Computed values

Crystal  Space group  Method  Computed band gap E_g [eV]
tetragonal ordered NiGa0.25Al0.75  P4/mmm  DFT (PBEsol)  0.00